DFT results

r²SCAN+rVV10 predicts that TlPbPrBr6 (space group P-31c) has an electron effective mass mn* (density of states) of 5.3 mₑ, a conduction band effective density of states Nc at room temperature of 3e+20 cm⁻³, an energy of the next conduction band above the lowest one of 0.00 eV, an effective mass of a hole (m*h) of 0.98 mₑ, a mh* (DOS) of 0.94 mₑ and a Nv at room temperature of 2.3e+19 cm⁻³. r²SCAN gives Rb2PbO3 (space group Cmc21) an electron effective mass mn* (density of states) of 0.50 mₑ, a conduction band effective density of states Nc at room temperature of 9e+18 cm⁻³, an energy of the next conduction band above the lowest one of 1.88 eV, an effective mass of a hole (m*h) of 9.1 mₑ, a mh* (DOS) of 12 mₑ and a Nv at room temperature of 1e+21 cm⁻³. r²SCAN+U predicts that Ca3Cr2O8 (space group C2) has an electron effective mass mn* (density of states) of 9.3 mₑ, a conduction band effective density of states Nc at room temperature of 7.1e+20 cm⁻³, an energy of the next same-spin conduction band above the lowest conduction band of 0.01 eV, an opposite-spin CB edge relative to the overall CB minimum of 0.92 eV, an effective mass of a hole (m*h) of 8.6 mₑ and a mh* (DOS) of 7.3 mₑ. r²SCAN+rVV10 gives K3Ce3NpS8 (space group R-3m) an electron effective mass mn* (density of states) of 9.5 mₑ, a conduction band effective density of states Nc at room temperature of 7.4e+20 cm⁻³, an energy of the next same-spin conduction band above the lowest conduction band of 0.00 eV, an opposite-spin CB edge relative to the overall CB minimum of 0.76 eV, a mh* (DOS) of 21 mₑ and a Nv at room temperature of 2.4e+21 cm⁻³.